DFT results

crystal; space group; system; theory; remark; result
tetragonal ZnSnAs2; P-4m2; -; r²SCAN+rVV10; -; bulk modulus K 66 GPa
hexagonal Ni2Si3; P6_3/mmc; (10-13)-oriented surface; DFT-r2SCAN; on (10−13), with the saddle 0.32 eV below the gas; H2O dissociation barrier starting from the gas-phase molecule at the r2SCAN level 0.00 eV
β-As2Te3; R-3m; P at an interstitial site (P_{i}); the study of a defect in DD-RSH-CAM (with r²SCAN+rVV10's lattice and size correction); -; "depth of the defect donor level below the conduction band edge (DD-RSH-CAM functional) 0.15 eV; defect acceptor ionization energy EA − EV from DD-RSH-CAM 0.22 eV; depth of the deepest CTL from the closest band edge (DD-RSH-CAM functional) 0.15 eV"
MgMnSiO4; Pnma; neutral O vacancy, O-rich; r²SCAN+U; -; ΔEf 6.1 eV
orthorhombic CaNiVO(PO4)2; Pnma; B at an interstitial site (B_{i}); r²SCAN+U; -; "relaxation volume Ω_rel of an interstitial boron atom 17.2 Å³; change in the cell's net magnetic moment due to a single boron interstitial 1 μB"
CaNi2As2; I4/mmm; -; DFT-r2SCAN; -; bulk modulus K 93 GPa
η′-Cu6Sn5; -; (112)-oriented surface; DFT-r2SCAN; -; meta-GGA (r2SCAN) adsorption energy for *F -0.441 eV
hexagonal BaSn3O4; P-62c; -; G0W0 with the Bethe-Salpeter equation (from r²SCAN); -; "computed optical energy gap from BSE on top of G0W0 2.85 eV; lowest G₀W₀-BSE excitation energy at Q = 0 2.85 eV; computed electron–hole binding energy counted in the optical gap E_opt 0.20 eV"
monoclinic Ga3AlN4; Cm; Cd atom occupying an Al lattice site (Cd_{Al}); r²SCAN, against HSE06's band edges; -; "acceptor CTL w.r.t. VBM 0.83 eV; deepest defect level measured from the nearest band edge 0.83 eV"
monoclinic KGa(SO4)2; C2/m; -; an optimally tuned hybrid (PBE-based); -; "tuned short-range exact-exchange mixing parameter 38.9 %; Wannier function spread (tuning orbital) 3.06 Å²"
ThPd2Si2; I4/mmm; -; DFT-r2SCAN; -; average energy of a set of vacancies 1.80 eV
L21 Ru2TiSi; -; -; DFT-r2SCAN; -; magnetic moment 0.0 Bohr magnetons per atom